DFT results

Calculations on the (10-10) surface of rhombohedral In4Ag2PdLa [R-3m, #166] (6.7 Å thick film) with DFT-HSE06 yield a calculated E_gap of 0.0 eV.